SnCr₂Te₄ (I4₁/amd), V_Sn× center, 28-atom cell, from the pure elements
functional: AM05
remark: doubtful: it includes the strain energy of another functional's geometry
formation energy: 0.23 eV